Calculated properties

Calculations on the aqueous conversion of [Sc(C2O4)(H2O)5]⁺ (capped trigonal prismatic, singlet, ligand bound by 2 carboxyl O) to [Sc(C2O4)(H2O)6]⁺ (square antiprismatic, singlet, ligand bound by 2 carboxyl O) (balanced by liquid water; ligand, in any protonation state: oxalate) with ωB97M-V/SMD//B3LYP-D4 with no outer waters (remark: not checked against measurements) yield a Gibbs energy change under standard-state conditions at 25 °C of 10.9 kJ mol⁻¹.